Simulation summary

r²SCAN+U predicts that Ba24OsV7O40 [I-4m2] has a density of 5.88 g/cm3 and an energy relative to competing phases of 66 meV per atom. r²SCAN+U gives MoGd2O6 [I41/acd, No. 142] a shear modulus of elasticity of 48 GPa and a modulus of elasticity in tension of 128 GPa. r2SCAN gives the (130) surface of AlYGe [Cmcm, No. 63] an E_surf of 1.0 J m-2. r²SCAN+rVV10 predicts that the (1-20) surface of Au3GaN20O56 [P-1, No. 2] has an E_surf of 0.2 J m-2. r2SCAN predicts that Sc5ZrCo4 [P4/mmm] has a shear modulus of elasticity of 54 GPa and a modulus of elasticity in tension of 135 GPa. a hydrogen-like model (on r²SCAN's band mass) predicts that a Li interstitial in MgSiAsP [I212121, No. 24] (remark: a hydrogen-like estimate) has a DD-RSH-CAM donor ionization energy of 0.04 eV and a DD-RSH-CAM energy separation between the deepest defect level and the nearer of the VBM and CBM of 0.04 eV. r2SCAN predicts that the (100) surface of Al8Fe4Y [I4/mmm, No. 139] has a ΔE_ads of undissociated H2O at the r²SCAN level of -0.76 eV. r2SCAN predicts that FeAsSe [P21/c] has a formation energy from the elements of -0.2 eV/atom. r2SCAN gives TcV8 [R-3, No. 148] (remark: the magnetic order is undecided) a net magnetization of 0.1 μB/atom. HSE06 predicts that mullite-type Mn2YO5 has a formation energy from the elements of -2.5 eV/atom. r²SCAN+rVV10 gives the (001) surface of Pd5Se4 [P21/c, No. 14] an E_surf of 0.8 J m-2. r²SCAN+rVV10 gives AlKTe2 [I4/mcm, No. 140] a net magnetization of 0.0 μB/atom. HSE06 predicts that Al16Sb15AsO48 [R3, No. 146] has a bandgap calculated with spin–orbit coupling (SOC) of 3.88 eV. RPBE gives the (14-50) surface of Pd4Sc3 [R-3, No. 148] (remark: on (14−50)) a RPBE energy barrier for dissociative chemisorption of CO2(g) of 0.00 eV. r²SCAN+U gives Mn7CoCu8O16 [P-1, No. 2] a shear modulus of elasticity of 45 GPa and a modulus of elasticity in tension of 122 GPa. r2SCAN predicts that Zn3MgS4 [Pmn21, No. 31] has a density of 3.56 g/cm3, an energy relative to competing phases of 15 meV per atom and a crystal binding energy relative to isolated atoms of 3.37 eV/atom. r²SCAN+rVV10 gives SiO [P4/nmm, No. 129] a density of 3.43 g/cm3, an energy relative to competing phases of 1015 meV per atom, a crystal binding energy relative to isolated atoms of 5.11 eV/atom and a N(EF) of 0.17 per eV per atom. Experimentally, SiO (phase not stated) has a density of 2.13 g/cm³. HSE06 gives B2S2O9 [C2, No. 5] a theoretical E_gap of 9.1 eV. r²SCAN+rVV10 gives ZrAg2Cs2Te4 [C222, No. 21] a theoretical lowest direct bandgap of 1.89 eV. r2SCAN predicts that Ca4N2HBr [R-3m, No. 166] has a density of 3.08 g/cm3, an energy relative to competing phases of 7 meV per atom and a crystal binding energy relative to isolated atoms of 3.99 eV/atom. r2SCAN gives Al2ZnMo [I4/mmm, No. 139] a density of 6.11 g/cm3, an energy relative to competing phases of -20 meV per atom, a crystal binding energy relative to isolated atoms of 3.87 eV/atom and a N(EF) of 0.07 per eV per atom. r2SCAN predicts that NaCl-type SnAs has a shear modulus of elasticity of 43 GPa and a modulus of elasticity in tension of 108 GPa. r²SCAN+U+rVV10 predicts that CoTeO3 [Pnma, No. 62] has a volume per atom of 12 Å³ per atom. r²SCAN+U predicts that NbCr15Ca16O48 [P-1, No. 2] has a bulk modulus of 192 GPa. r2SCAN predicts that NbZr7O16 [P1, No. 1] (remark: the magnetic order is undecided) has a net magnetization of 0.0 μB/atom. r2SCAN predicts that the (11-21) surface of In3Pt2Y3 [P-62m, No. 189] (remark: on the YPt side of (11−21), with the saddle 0.66 eV below the gas) has a r2SCAN H2S(g) dissociative chemisorption barrier of 0.00 eV. r2SCAN gives a neutral N monovacancy in Ga2MgGeN4 [Pmn21, No. 31] (N-rich limit) an energy of formation of 3.8 eV. r2SCAN gives LaSnO [P4/nmm] a volume per atom of 23 Å³ per atom. G0W0 from r²SCAN gives InScS3 [Cmc21, No. 36] a theoretical Eg,dir − Eg (G0W0, no excitonic effects) of 0.10 eV. r²SCAN+rVV10 gives NiLuO3 [Pnma, No. 62] a shear modulus of elasticity of 95 GPa and a modulus of elasticity in tension of 249 GPa. r2SCAN predicts that ZnNi3La2 [Fmmm, No. 69] has a theoretical E_gap of 0.0 eV. a search for surface states (r²SCAN) gives RhBiS [P213, No. 198] (remark: a narrow gap among heavy atoms, without spin-orbit coupling) a theoretical surface electronic gap from a semilocal exchange-correlation functional of 0.25 eV.